Calculated properties

According to r2SCAN meta-GGA, hexagonal LiBaP in P-6m2 has a computed band gap of 1.06 eV.
According to HSE06 hybrid DFT, tetragonal Rb5H4Cl in P4/m has a computed band gap of 4.02 eV.
Measurements on HfNCl (R-3m) find a band gap of 3.5 eV (β, indirect, approximate). According to r2SCAN+D4, rhombohedral HfNCl in R-3m has a computed band gap of 2.51 eV.
According to HSE06 hybrid DFT, triclinic Pb2BI7 in P1 has a computed band gap of 3.26 eV.
According to HSE06 hybrid DFT, tetragonal InAsO4 in I41/amd has a computed band gap of 3.93 eV.
According to HSE06 hybrid DFT, trigonal YSnSbO6 in P312 has a computed band gap of 4.97 eV.
According to r2SCAN+rVV10, tetragonal ThCu2Ge2 in I4/mmm has a computed band gap of 0.00 eV.
At the r2SCAN meta-GGA level, Rh2GeSb in P21/c shows a computed band gap of 0.00 eV.
At the r2SCAN+rVV10 level, rhombohedral TlSbTe2 in R-3m shows a computed band gap of 0.21 eV.
According to HSE06 hybrid DFT, rhombohedral LuSc4N5 in R-3m has a computed band gap of 0.86 eV.
At the HSE06+D3 level, rhombohedral NbBrCl in R-3 shows a computed band gap of 0.64 eV.
At the HSE06+D3 level, orthorhombic Tl2Cu2GeS4 in Ccce shows a computed band gap of 1.54 eV.
Experimentally, Na2MoO4 (Fd-3m) has an optical gap of 4.57 eV (absorption edge from [F(R)hv]^2 plot, UV-Vis diffuse reflectance). According to DD-r2SCANH with spin-orbit coupling, orthorhombic Na2MoO4 in Cmcm has a computed band gap of 8.13 eV.
Measurements on Li2WO4 (R-3) find an optical gap of 3.5 eV (indirect allowed Tauc fit, UV-Vis Kubelka-Munk Tauc plot). According to HSE06 hybrid DFT, tetragonal Li2WO4 in I-42d has a computed band gap of 6.53 eV.
At the r2SCAN+rVV10 level, HgCd2F6 in Immm shows a computed band gap of 2.59 eV.
At the HSE06 hybrid DFT level, Li8HgCd3Cl16 in Pm shows a computed band gap of 3.24 eV.